At the r²SCAN+U level, MoCu₃La₄O₁₂ [P2₁/m] shows a bulk modulus B0 of 116 GPa.

At the r²SCAN+rVV10 level, K2Mg3SiAs4 [C222] shows a bulk modulus B0 of 28 GPa.

At the r²SCAN+rVV10 level, NiMg₃Sb [P2] shows a net magnetization of 0.00 μ_B/atom.

According to DFT-r2SCAN, GeW2O7 [P-1] has an atomic volume of 13.3 Å³/atom.

At the DFT-HSE06 level, RuNaRbO₄ [Pnna] shows a calculated band-gap energy of 2.33 eV.

At the r²SCAN+rVV10 level, ZnSnSb2 [P2/m] shows an atomic volume of 32.0 Å³/atom.

According to DFT-r2SCAN, InHf2TaO8 [I-42m] has an atomic volume of 11.3 Å³/atom.

According to DFT-r2SCAN, Be₂B₂O₅ [Ima2] has a density ρ of 2.62 g/cm3, an E_compound − E_competing phases of 2 meV per atom and a crystal binding energy relative to isolated atoms of 6.52 eV atom⁻¹.

According to DFT-r2SCAN, RuAgLaO₄ [Pmc2₁] has an E_form of -1.92 eV atom⁻¹.

At the r²SCAN+rVV10 level, ZrSeF₂ [P-1] shows a net magnetization of 0.00 μ_B/atom.

According to r²SCAN+rVV10, AuSnO(BO3) [Pnma] has an E_form of -1.55 eV atom⁻¹.

At the DFT-r2SCAN level, MoMg₃N₄ [P1] shows a calculated band-gap energy of 1.67 eV.

At the r²SCAN+rVV10 level, CrSeAt [Pmmn] shows a G-modulus of 20 GPa and an elastic modulus (E) of 49 GPa.

At the DFT-r2SCAN level, lithium barium hydride [Pm-3m] shows an E_form of -0.63 eV atom⁻¹.

According to DFT-r2SCAN, Sm₁₆AsS₁₅ [P4/mmm] has an E_form of -2.28 eV atom⁻¹.

According to DFT-r2SCAN, Co₄MnTiGe₂ [Amm2] (no spin) has an E_form of 0.02 eV atom⁻¹.

According to r²SCAN+rVV10, CaBaSi [P-62m] has an atomic volume of 32.7 Å³/atom.

According to r²SCAN+rVV10, In₂PtTe₅ [R-3m] has an atomic volume of 28.3 Å³/atom.

According to r²SCAN+rVV10, Hg2Zn3Te5 [P3221] has a net magnetization of 0.00 μ_B/atom.

According to the learned potential PET-OMATPES, at its own relaxed structure and not DFT's, Ni₂Cu₂O₅ [P-1] has an equilibrium volume predicted by a machine-learned interatomic potential of 9.93 Å³/atom, a formation energy from a machine learning potential at its own optimized geometries of -0.857 eV atom⁻¹ and a ML-potential decomposition energy (negative if stable, all structures relaxed with the same potential) of 88 meV per atom.

At the DFT-HSE06 level, CdI2-type silicon disulfide shows a calculated band-gap energy of 2.22 eV.

According to r²SCAN+U, NiAl2GeO6 [R3] has a bulk modulus B0 of 239 GPa.

At the r²SCAN+U level, rhombohedral iron(III) fluoride shows a maximum altermagnetic spin splitting of 0.15 eV, an average altermagnetic (AM) splitting of opposite-spin bands of 0.017 eV and an energy of the lowest non-altermagnetic order relative to the lowest altermagnetic order of 41.4 meV per magnetic atom.

According to r²SCAN+rVV10, BiGeNbSe₆ [P-31m] has a net magnetization of 0.00 μ_B/atom.